r2SCAN shifted to the HSE06 gap run on orthorhombic GdYAg₂Se₄ (Cmm2) finished: refractive index extrapolated to infinite wavelength = 2.74, electronic dielectric constant = 7.50, n(589 nm) = 3.07, birefringence in the long-wavelength limit = 0.088, birefringence (λ = 589 nm) = 0.068, direct absorption edge (α = 1 μm⁻¹) = 2.34 eV
r2SCAN+rVV10 shifted to the HSE06 gap run on tetragonal UBr₄F (I4/m) finished: refractive index extrapolated to infinite wavelength = 1.98, electronic dielectric constant = 3.92, n(589 nm) = 2.09, birefringence in the long-wavelength limit = 0.428, birefringence (λ = 589 nm) = 0.535, reciprocal dispersive power = 10
r2SCAN shifted to the HSE06 gap run on Cs3BSe3O12 (P21/c) finished: refractive index extrapolated to infinite wavelength = 1.62, electronic dielectric constant = 2.64, n(589 nm) = 1.64, birefringence in the long-wavelength limit = 0.015, birefringence (λ = 589 nm) = 0.015, reciprocal dispersive power = 55
r2SCAN shifted to the HSE06 gap run on trigonal AcGaAlH (P3m1) finished: refractive index extrapolated to infinite wavelength = 5.02, electronic dielectric constant = 25.2, n(589 nm) = 4.10, birefringence in the long-wavelength limit = 0.013, birefringence (λ = 589 nm) = 1.118, direct absorption edge (α = 1 μm⁻¹) = 1.03 eV
r2SCAN shifted to the HSE06 gap run on RbYO2 (R-3m) finished: refractive index extrapolated to infinite wavelength = 1.82, electronic dielectric constant = 3.31, n(589 nm) = 1.85, birefringence in the long-wavelength limit = 0.057, birefringence (λ = 589 nm) = 0.060, reciprocal dispersive power = 42
r2SCAN shifted to the HSE06 gap run on Ca6Al3Si8N18 (P1) finished: refractive index extrapolated to infinite wavelength = 2.13, electronic dielectric constant = 4.56, n(589 nm) = 2.03, birefringence in the long-wavelength limit = 0.240, birefringence (λ = 589 nm) = 0.284, direct absorption edge (α = 1 μm⁻¹) = 1.58 eV
r2SCAN shifted to the HSE06 gap run on monoclinic RbCeO(AsO₄) (C2/c) finished: refractive index extrapolated to infinite wavelength = 1.80, electronic dielectric constant = 3.25, n(589 nm) = 1.84, birefringence in the long-wavelength limit = 0.173, birefringence (λ = 589 nm) = 0.189, reciprocal dispersive power = 27
r2SCAN shifted to the HSE06 gap run on tetragonal lithium hexafluorostannate (P4₂/mnm) finished: refractive index extrapolated to infinite wavelength = 1.44, electronic dielectric constant = 2.07, n(589 nm) = 1.45, birefringence in the long-wavelength limit = 0.022, birefringence (λ = 589 nm) = 0.023, reciprocal dispersive power = 93